Calculated properties

Ba5InAl5 (P-6m2) by r²SCAN -> nearest neighbours (Al–Al) 2.72 Å, nearest neighbours (Ba–Al) 3.51 Å, nearest neighbours (Ba–In) 3.51 Å
SrAg4In8 (I4/mmm) by r²SCAN -> shear modulus 18.0 GPa, Young's modulus 48.8 GPa, Poisson ratio 0.36, density 7.97 g/cm³, hydrostatic bulk modulus 57.6 GPa, universal anisotropy index 0.07
Pr6Fe13Hg (I4/mcm) by r²SCAN -> states at the Fermi level 0.77 per eV per atom
Sr8AuP5 (I-4) by r²SCAN+rVV10 -> shear modulus 26.1 GPa, Young's modulus 64.8 GPa, Poisson ratio 0.24, density 4.40 g/cm³, hydrostatic bulk modulus 42.0 GPa, universal anisotropy index 0.47
Hf2RhCu (P4/mmm) by r²SCAN -> plasma frequency 5.15 eV, rms Fermi velocity 4.18 ×10⁵ m/s, resistivity times mean free path 8.37 ×10⁻¹⁶ Ω m², lowest plasma frequency 4.26 eV, highest plasma frequency 5.54 eV, resistivity times mean free path along best axis 7.32 ×10⁻¹⁶ Ω m²
U3Fe4Ge4 (Immm) by r²SCAN -> states at Fermi level with spin-orbit coupling 0.93 per eV per atom
Cr3GeN (Cmcm) by r²SCAN -> density 6.55 g/cm³
KGaSe3 (P1) by r²SCAN+rVV10 -> volume 29.0 Å³ per atom